First-principles data

## cesium potassium tin iodide CsKSnI6 in #82
r²SCAN+rVV10 results
energy above competing phases: 12 meV/atom